K2Mg3H8 in C2/m, monoclinic
functional: DFT (r2SCAN)
density: 1.40 g/cm³
energy above competing phases: 34 meV/atom
cohesive energy: 2.27 eV/atom

AlSiCN in Pmn21, orthorhombic
functional: derived from G0W0@HSE06
widening of HSE06's gap by G0W0: 0.76 eV

ZrRhSb in P63/mmc, hexagonal
functional: r²SCANh
largest atomic moment: 0.09 μB
magnetisation: 0.03 T

δ-AuSn in P63/mmc, hexagonal
functional: the RPA on formation and cohesion (on r²SCAN's orbitals)
cohesive energy by the RPA: 3.43 eV per atom

Ti5Sn in P21/m, monoclinic, (001) slab
functional: DFT (r2SCAN)
work function: 4.16 eV

bilayer ruthenate Ca3Ru2O7
functional: DFT (r2SCAN)
density: 4.97 g/cm³
energy above competing phases: 8 meV/atom
cohesive energy: 5.49 eV/atom
states at Fermi level: 0.30 per eV per atom

NaYO2 in C2/c, monoclinic
functional: DFT (r2SCAN)
shear modulus: 65 GPa
Young's modulus: 161 GPa

BaHg8 in I4/mmm, tetragonal
functional: DFT (r2SCAN)
density: 11.38 g/cm³
energy above competing phases: 11 meV/atom
cohesive energy: 0.89 eV/atom
states at Fermi level: 0.40 per eV per atom

NaLa2RuO6 in P21/c
functional: the RPA on the spins' coupling (on r²SCAN+U's orbitals)
lead of parallel spins by the RPA: -5 meV per magnetic atom

half-Heusler LiMgSb in F-43m, cubic, (110) slab
functional: DFT (r2SCAN)
surface energy: 0.56 J/m²

delta-Ni2Al3 in P-3m1
functional: DFT (r2SCAN)
shear modulus: 100 GPa
Young's modulus: 244 GPa
experiment: Young's modulus 224 GPa

TeSe5 in C2
functional: hybrid DFT (HSE06)
computed least direct gap: 1.49 eV